Computed values

r²SCAN predicts that TaAuAl (P4/nmm) has a resistivity times mean free path, ρλ (along c) of 34.27 10⁻¹⁶ Ω m².

PBEsol gives SrTl (Pm-3m) (remark: without LO-TO splitting) a highest zone-center phonon of 92 cm-1.

PBEsol predicts that ZrTaRu$_{2}$ (Fm-3m) (remark: without LO-TO splitting) has a highest zone-center phonon of 211 cm-1.

HSEsol predicts that Ca$_{4}$Cu$_{4}$As$_{2}$BiSb (Imm2) (remark: doubtful: the cell and its end members may not have kept one structure) has an energy of mixing from Ca2Cu2AsSb and Ca2Cu2AsBi in the P-6m2 structure of -0.384 meV/atom.

HISS gives CaYZn$_{2}$Ga$_{4}$ (Amm2) (on the lattice of CaYAu2Ga4) a density of states within about 0.2 eV of the Fermi level of 0.261 states/eV per atom.

GLLB-SC predicts that half-Heusler HfPdSn (+2.4% biaxial strain in the (111) plane, other dimensions held) has a theoretical smallest direct gap of 1.177 eV.

r²SCAN gives MgLaAg$_{2}$ (Fm-3m) a lattice constant a of 7.230 Å, a density of 6.659 g/cm³ and a mean distance to the nearest neighbour of 3.131 Å.

r2SCAN+rVV10 predicts that Y4CNO2 (I4/mmm) (on the lattice of Sc4CNO2) has a density of states within about 0.2 eV of the Fermi level of 0.163 states/eV per atom.